Calculated properties

Within LDA on r²SCAN+rVV10 geometries, a free-standing ZrO2 slab (parent phase: polar orthorhombic Pca21, orientation: (111), cation layers: 6) (polar axis c, with 1 × (OH⁻ added on the positive face and H⁺ added on the negative face), doped with 2 N for O and 1 O vacancy per 46 Å² cell, dopants in the outermost cation layer at the polarization's negative face) (remark: the same calculation in r2SCAN+rVV10 missed its lab check; includes a lasting rearrangement of the host; the doped film is only metastable with the dopants in the middle) is found to have an E_seg relative to the film center (negative favors segregation) of -0.508 eV per N. Within r²SCAN on r²SCAN+rVV10 geometries, a Ru atom (bonded to 5 O, and to 2 Mo of the surface) of intact adsorbed Ru(acac)3 on clean (110) surface of molybdenum (coverage 0.65 per nm²) (remark: partly dissociated, with a bond stretched by over 18%; at best metastable, as a reacted form is lower) is found to have a ground-state QTAIM charge of Ru of 0.84 e, a Bader charge on Ru in the core-hole state, including the charge of the hole of 0.56 e and a Bader electron gain ΔN of the adsorbate in response to core ionization (overestimates the transferred charge) of 1.04. HCO/Ru(0001) (methylcyclopentadienyl precoverage 1.9 nm⁻²) (1.59 nm² cell) was studied in optB88-vdW//rev-vdW-DF2 (remark: the same calculation in rev-vdW-DF2 missed its lab check on clean surfaces; an adsorbed state may be short-lived), where its ΔEf (vs. CH4(g), H2O(g), H2(g)) equals 0.98 eV. Co on Al's site in rhombohedral LaAlO3 (R-3c) (net spin 2 μB at charge 0 and 3 μB at charge -1, in a metastable form at charge 0) was studied in hybrid DFT (HSE06) (remark: a lower electronic state was found), where its trap level Et − Ev (0/1-) equals 2.06 eV and its trap depth Ec − Et (0/1-) equals 3.41 eV. The band of the O-H stretch of OH bonded to Hf (the 3rd highest in wavenumber of 3 such; one mode per cell) at the reacting site before the step Hf-O-H* + SiH(NMe2)3 → Hf-O-SiH(NMe2)2* + HNMe2 (earlier: HfCl4 binds at O-H and loses Cl as HCl, then H2O replaces the grafted group's Cl with OH, releasing HCl (three times)) on α-cristobalite SiO2(101) slab bearing 4.9 single silanols (≡Si-OH) per square nanometer of surface (1.6 nm² cell) was studied in DFT-PBEsol (remark: not checked against measurements; rough, from few k-points), where its infrared band strength per cell, summed over the two in-plane axes equals 51 km/mol. Within r²SCAN-D4 on a saddle from the learned potential OrbMol-v2, the protolytic elimination of HCl from RuH2Cl2 + H2 to form RuH3Cl in the gas phase (remark: not checked against measurements; DFT didn't confirm this saddle) is found to have a transition-state electronic energy relative to the separated reactants, triplet path of 181.9 kJ/mol. a near-interface O vacancy in a-SiO2/β-Ga2O3(010) (0.8 Å into the β-Ga2O3 from interface 1, at a site bonded to 2 Ga + 1 Si) was studied in TASK (remark: one site in one model; shallow levels aren't counted; includes a wider rearrangement of the stack), where its thermodynamically stable charge state with Fermi level at the valence band edge of β-Ga2O3 equals 2 e and its most stable charge state q with Fermi level at the conduction-band minimum of β-Ga2O3 equals 0.00 e. Within DFT (r2SCAN), a Zn atom (bonded to 4 O; 2.29 Å from the defect) at interstitial H (charge +1; as a hydroxyl; nearest metals Zn at 2.3 Å, In at 2.6 Å, In at 2.6 Å, In at 2.6 Å and In at 3.0 Å) in amorphous phase of In-Ga-Zn-O with 3:1:1 cation stoichiometry (remark: not checked against measurements; a learned potential made the glass; the structure isn't a minimum in HSE06; includes a lasting rearrangement of the glass; without the cell's charged background, about 0.2 eV higher per unit of positive charge; with the core hole its sign may differ) is found to have a Zn 1s binding energy shift in the initial-state approximation, relative to the Zn mean in the pristine film of 0.12 eV and an initial-state Zn 1s core-level binding energy shift relative to the same atom in the defect-free structure of -0.01 eV.